Calculated properties

When a vanadium substitutional on titanium in cubic strontium fluorotitanate (SrTiF6) (space group Fm-3m) (1 in 4) is calculated with DFT-r2SCAN, the lattice constant a is 8.567 Å, the mean distance from the doped site to its 6 nearest neighbours is 1.851 Å and the change in volume per atom is -0.505 %.